Compound	Space group	Case	Functional	Remark	Result
Ta₄PtNi	-	film with its surfaces parallel to the (101) planes, ~8 Å thick	LDA	-	N(E) within ~0.2 eV of E_F 0.960 states/eV per atom
(11-20) rhombohedral In₂CoNiSb₂ surface	R3m	d_slab = 8.7 Å	MGGAC	-	N(E) within ~0.2 eV of E_F 0.559 states/eV per atom
(101) tetragonal Sc₂HfIn₃ surface	P4/mmm	d_slab = 9.2 Å	r2SCAN+D3(BJ)-ATM	-	N(E) within ~0.2 eV of E_F 0.861 states/eV per atom
rhombohedral Ti₂NAs	R3m	-	r2SCAN	-	N(E) within ~0.2 eV of E_F 0.186 states/eV per atom; ⟨v_F⟩ 3.886 10⁵ m/s
(110) filled Re3B-type V₃PN surface	-	d_slab = 11.7 Å	HISS	-	N(E) within ~0.2 eV of E_F 0.419 states/eV per atom
(110) tetragonal Nb₂CrRu surface	P4/mmm	d_slab = 8.7 Å	r2SCAN	doubtful: the cells may be in different spin or electronic states, so their differences needn't come from the stated change	N(E) within ~0.2 eV of E_F 1.032 states/eV per atom
(10-10) rhombohedral AuSn₂Sb surface	R-3m	d_slab = 7.3 Å	OFR2	doubtful	N(E) within ~0.2 eV of E_F 0.318 states/eV per atom
(001) orthorhombic ScRhAs surface	Pnma	d_slab = 11.2 Å	r2SCAN	-	N(E) within ~0.2 eV of E_F 0.706 states/eV per atom
Zr6Zn5In	Immm	(001) surface, 19.6 Å film	r2SCAN+SOC	-	N(E) within ~0.2 eV of E_F 0.737 states/eV per atom
tetragonal Rh₄Cu	I4/m	-	r2SCAN+SOC	-	N(E) within ~0.2 eV of E_F 1.126 states/eV per atom
YPd3Au4	Immm	(100) surface, 9.9 Å film	vdW-DF-cx	-	N(E) within ~0.2 eV of E_F 0.367 states/eV per atom
(10-10) hexagonal Y₃CuAl₃Si₂ surface	P-62m	d_slab = 11.9 Å	LDA	doubtful	N(E) within ~0.2 eV of E_F 0.501 states/eV per atom
(110) tetragonal Hf₂ZrC₃ surface	I4/mmm	d_slab = 9.3 Å	rMS-RPBEl	-	N(E) within ~0.2 eV of E_F 0.155 states/eV per atom
rhombohedral In₃GaTe₄	R-3m	-	PBEsol	-	N(E) within ~0.2 eV of E_F 0.399 states/eV per atom; isotropic shear modulus μ (Hill approximation) 18.37 GPa; Young's modulus E in the Hill approximation 48.96 GPa; C11 73.20 GPa; C12 33.68 GPa; C13 39.59 GPa
(001) orthorhombic Ti₃W surface	Cmcm	d_slab = 4.4 Å	r2SCAN	-	N(E) within ~0.2 eV of E_F 1.497 states/eV per atom
(010) monoclinic PtPdIn surface	C2/m	d_slab = 4.1 Å	BLYP	doubtful	N(E) within ~0.2 eV of E_F 0.674 states/eV per atom
(11-20) trigonal TiTaC surface	P3m1	d_slab = 7.6 Å	PBEsol	-	N(E) within ~0.2 eV of E_F 0.763 states/eV per atom
(100) monoclinic Hf₆C₃N₂O surface	C2/m	d_slab = 20.5 Å	PBEsol	-	N(E) within ~0.2 eV of E_F 0.247 states/eV per atom
(100) monoclinic PdAuSn₆Sb₂ surface	C2	d_slab = 17.4 Å	LDA	-	N(E) within ~0.2 eV of E_F 0.406 states/eV per atom
orthorhombic Zr₃Pt₃ZnAl₂	Amm2	-	r2SCAN	-	N(E) within ~0.2 eV of E_F 0.463 states/eV per atom
(11-20) NiAs-type NbS surface	-	d_slab = 9.8 Å	SG4	-	N(E) within ~0.2 eV of E_F 0.771 states/eV per atom
(11-20) hexagonal Hf₃O surface	P6₃22	d_slab = 8.3 Å	r2SCAN+D3(BJ)	-	N(E) within ~0.2 eV of E_F 0.876 states/eV per atom
(10-10) hexagonal Sc₆FeSe₂ surface	P-62m	d_slab = 12.7 Å	PBEsol	-	N(E) within ~0.2 eV of E_F 1.007 states/eV per atom
(101) body-centered tetragonal Sn surface	I4/mmm	d_slab = 12.8 Å	MVS	-	N(E) within ~0.2 eV of E_F 0.532 states/eV per atom
(100) tetragonal Zr₂Ni₂Sn surface	P4₂/mnm	d_slab = 10.5 Å	r2SCAN	-	N(E) within ~0.2 eV of E_F 0.696 states/eV per atom
(0001) hexagonal Cu₂Sn₃ surface	P6₃/mmc	d_slab = 18.8 Å	LDA	-	N(E) within ~0.2 eV of E_F 0.368 states/eV per atom
(110) tetragonal Ir₃CuAl₄ surface	P4/mmm	d_slab = 8.4 Å	PBEsol	doubtful	N(E) within ~0.2 eV of E_F 0.377 states/eV per atom
tetragonal Sc₃BC₃	P4/mmm	-	MGGAC	-	N(E) within ~0.2 eV of E_F 0.226 states/eV per atom
tetragonal TiAu₂Al	P4/mmm	-	LDA	-	N(E) within ~0.2 eV of E_F 0.838 states/eV per atom; ⟨v_F⟩ 4.184 10⁵ m/s; highest spin moment of any atom 0.000 Bohr magnetons
YScAs	P4/nmm	(101) surface, 14.4 Å film	HISS	-	N(E) within ~0.2 eV of E_F 0.619 states/eV per atom
(11-20) rhombohedral Ba₂Pt₆GaAs surface	R-3m	d_slab = 13.4 Å	r2SCAN+SOC	-	N(E) within ~0.2 eV of E_F 0.441 states/eV per atom
(100) tetragonal CaTaIr surface	P4/nmm	d_slab = 6.7 Å	PBEsol	-	N(E) within ~0.2 eV of E_F 1.288 states/eV per atom